Computed values

Ru(EtCp)2 adsorbed on Ru(0001) precovered with 7.5 NH per nm² (1.59 nm² cell) was studied in r2SCAN+rVV10//rev-vdW-DF2 (remark: the same calculation in rev-vdW-DF2 missed its lab check on clean surfaces; it binds differently on the clean surface), where its E_ads − E_ads(clean surface), positive if weaker equals 0.51 eV.

Within rev-vdW-DF2, H₂ adsorbed on Mo(110) with a precoverage of 12.5 CO nm⁻² (in-plane cell area 1.12 nm²) (remark: this method missed its lab check on clean surfaces; it may split as it lands; it binds differently on the clean surface) is found to have an E_ads − E_ads(clean surface), positive if weaker of 0.36 eV.

Within optB88-vdW//rev-vdW-DF2, Cu(acac)2 adsorbed on Al-terminated θ-CuAl2(001) precovered with 5.5 CH3 per nm² (1.83 nm² cell, acac: acetylacetonate) (remark: the same calculation in rev-vdW-DF2 missed its lab check on clean surfaces; a bond is so stretched that an adsorbate may be little more than its pieces; the layer rearranges into a higher form than its reference, and a lower one may exist; it may split as it lands) is found to have an E_ads − E_ads(clean surface), positive if weaker of 1.00 eV.

RhCp(CO)2 adsorbed on Rh(111) precovered with 3.8 NH per nm² (in-plane cell area 1.57 nm²) was studied in optB88-vdW//rev-vdW-DF2 (remark: the same calculation in rev-vdW-DF2 missed its lab check on clean surfaces; it may split as it lands), where its E_ads − E_ads(clean surface), positive if weaker equals 0.27 eV.

Within RPBE//rev-vdW-DF2, Ru(dmbd)(CO)3 adsorbed on Al-terminated RuAl(100) precovered with 4.3 C2H5 per nm² (1.61 nm² cell, dmbd: 2,3-dimethylbutadiene) (remark: the same calculation in rev-vdW-DF2 missed its lab check on clean surfaces; it binds differently on the clean surface) is found to have an E_ads − E_ads(clean surface), positive if weaker of 0.15 eV.

Within rev-vdW-DF2, atomic H adsorbed on Ir(111) precovered with 1.2 (MeCp) per nm² (in-plane cell area 1.61 nm²) (remark: this method missed its lab check on clean surfaces; the clean surface's cell may differ in width) is found to have an E_ads − E_ads(clean surface), positive if weaker of 0.08 eV.

Cp adsorbed on Al/Ni-terminated NiAl(110) precovered with 2.4 Ni(Cp) per nm² (1.64 nm² cell) was studied in optB88-vdW//rev-vdW-DF2 (remark: the same calculation in rev-vdW-DF2 missed its lab check on clean surfaces; the clean surface's cell may differ in width), where its E_ads − E_ads(clean surface), positive if weaker equals 0.47 eV.

PF3 adsorbed on Co/Si-terminated CoSi(100) precovered with 15.4 Si per nm² (1.56 nm² cell) was studied in RPBE//rev-vdW-DF2 (remark: the same calculation in rev-vdW-DF2 missed its lab check on clean surfaces; the layer is metastable; the clean surface's cell may differ in width; it binds differently on the clean surface), where its E_ads − E_ads(clean surface), positive if weaker equals 1.40 eV.

Within RPBE//rev-vdW-DF2, atomic I adsorbed on Ni/Si-terminated NiSi(111) precovered with 1.9 (Cp) per nm² (in-plane cell area 1.54 nm²) (remark: the same calculation in rev-vdW-DF2 missed its lab check on clean surfaces; the clean surface's cell may differ in width) is found to have an E_ads − E_ads(clean surface), positive if weaker of -0.08 eV.

SiHI₂ adsorbed on I-precovered (6.3 nm⁻²) Si-terminated CoSi₂(111) (in-plane cell area 1.12 nm²) was studied in r2SCAN+rVV10//rev-vdW-DF2 (remark: the same calculation in rev-vdW-DF2 missed its lab check on clean surfaces; an adsorbed state may be short-lived), where its E_ads − E_ads(clean surface), positive if weaker equals 1.11 eV.